Simulation summary

## LiGe3Te4 [Cmmm, No. 65]
r2SCAN+rVV10 results
V/N: 25.2 Å³/atom

## RbPaO3 [Pm-3m]
HSE06 hybrid DFT results
theoretical bandgap: 4.99 eV

## CaTeO4 [Pbcn], neutral O vacancy
r2SCAN meta-GGA results
ΔM_tot per vacancy: 0.00 Bohr magnetons

## Cu2HgSiSeS3 [Cm, No. 8]
r2SCAN+rVV10 results
V/N: 19.7 Å³/atom